Calculated properties

zinc-blende gallium monoarsenide (F-43m), Si_Ga-Va_Ga, charge 0, spin 1, about C1 symmetry, nucleus: As with 3 Ga at 2.44 to 2.46 Å, 3.91 Å from the atom with the most spin
functional: HSE
remark: the ground state is unsure; the isotropic part lacks core polarization; in a test radical the isotropic part was over 25% off the all-electron value
smallest-magnitude principal value of the ⁷⁵As hyperfine tensor: 94.7 MHz
⁷⁵As principal hyperfine coupling constant of intermediate magnitude: 99.1 MHz
⁷⁵As hyperfine principal component Azz (largest in magnitude): 347 MHz